Simulation summary

C2/c Ta2O5(100) on Pnma GdAlO3(001) | r²SCAN+rVV10 with HSE06 band edges (remark: 4f levels left out) | valence offset (film less substrate) -0.31 eV | conduction offset (film less substrate) -2.46 eV
F-43m InSb(110) on P-4m2 CdZnTe2(100) [zincblende (110)], fit 3 | r²SCAN+rVV10 (remark: this method missed its lab check) | valence offset (film less substrate) 0.65 eV | conduction offset (film less substrate) -0.58 eV
I4/mmm Ba2PbO4(112)/P-6m2 InSe(0001) interface | r²SCAN+rVV10 with HSE06 band edges | valence offset (film less substrate) -0.70 eV | conduction offset (film less substrate) 0.61 eV
I41/amd ZrSiO4(100)/F-43m AlSb(110) interface | r²SCAN+rVV10 with HSE06 band edges | valence offset (film less substrate) -4.53 eV | conduction offset (film less substrate) 0.41 eV
F-43m AlSb(110)/I-42d CdSnAs2(110) interface, fit 4 | r²SCAN+rVV10 with HSE06 band edges (remark: this method missed its lab check) | valence offset (film less substrate) 0.12 eV | conduction offset (film less substrate) 1.48 eV
F-43m CdTe(111)B/P-3m1 TiS2(0001) interface | r²SCAN+rVV10 with HSE06 band edges | valence offset (film less substrate) 0.31 eV | conduction offset (film less substrate) 0.99 eV
F-43m VFeSb(110) on Imma Zn2SnO4(001) [spinel (100)] | r²SCAN+rVV10 with HSE06 band edges | valence offset (film less substrate) 2.46 eV | conduction offset (film less substrate) 1.09 eV
F-43m CdS(100)/P212121 BaGeO3(001) interface | r²SCAN+rVV10 with HSE06 band edges | valence offset (film less substrate) 1.69 eV | conduction offset (film less substrate) -1.71 eV